First-principles data

At the r²SCAN+rVV10 level, intermetallic Cs2Au3 (R-3m) shows an average volume per atom of 33.0 A^3/atom.
At the r2SCAN meta-GGA level, a (311)-oriented surface of iridium zinc boride Ir6Zn2B (Fm-3m) shows an electron work function of 5.04 eV.
According to r2SCAN meta-GGA, BeGe4O9 (P21/m) has a ΔE_f of -1.96 eV/atom.
At the DD-r²SCANH with spin-orbit coupling level, Rb4SnO4 (P212121) shows an E_g^dir − E_g (DD-r2SCANH) of 0.05 eV.
At the HSE06 hybrid DFT level, GaGe2Si4As (R3m) (temperature: 300) shows a κ_L along c at 300 K (HSE06, phonon BTE) of 36.12 W/m·K.
At the Meep, on r²SCAN with the gap of HSE06 level, Ti2CsSbO6 (R3) (gap: HSE06) shows a mask-induced best-focus difference between two pitches of 11.1 nm and a contrast of the reticle's dense line/space pattern of 100 %.
According to optB86b-vdW, the silver telluride AgTe2 (P-3m1) has a ΔE_f of 0.01 eV/atom.
At the r²SCAN+DMFT at 600 K with no U on the anions and a fixed double counting, paramagnetic, from the conductivity under 0.5 eV level, the iron nitride Fe3N (C2221) shows a plasma energy ħω_p from σ_1(ω) below 0.5 eV in dynamical mean-field theory of 4.56 eV.
According to r²SCAN+rVV10, Th2SnN2 (I4/mmm) has a current spin polarization P (majority minus minority) of 0.00 %, a root mean square Fermi velocity of 4.82 10⁵ m/s, a min. plasma freq. over all directions of 1.69 eV, a resistivity–mean free path product of 18.3 10⁻¹⁶ Ω m², a best-axis ρλ product of 14.0 10⁻¹⁶ Ω m² and a ρ_0λ along the worst transport axis of 46.9 10⁻¹⁶ Ω m².
At the HSE06+D3 level, wurtzite HgSe (P63mc) (ISPIN = 1) shows a crystal density of 8.22 g/cm^3. In experiments on HgSe (zincblende, F-43m), the density is 8.27 g/cm³.
At the r2SCAN meta-GGA level, the intermetallic NbNiOs(012) surface (Pnma) (ISPIN = 1) shows a surface energy per unit area of 2.74 J/m^2.
According to r2SCAN meta-GGA, intermetallic Ba3Pt (Pnma) has a crystal density of 5.57 g/cm^3, a decomposition energy (negative if stable) of 84 meV per atom, an E_coh of 3.44 eV/atom and a density of states at the Fermi energy of 0.80 per eV per atom.
At the r²SCAN+U+rVV10 level, the lutetium copper oxide LuCuO3 (P63cm) shows an average volume per atom of 11.6 A^3/atom.
According to r2SCAN meta-GGA, the (012) surface of Te2Se (P21/c) has a surface energy per unit area of 0.08 J/m^2.
At the r2SCAN meta-GGA level, the intermetallic Sc6Au5(012) surface (Immm) shows a surface energy per unit area of 1.27 J/m^2.
At the time-dependent r²SCAN level, intermetallic RhIr4 (R-3m) shows a main peak position of the TDDFT energy-loss function of 33.9 eV.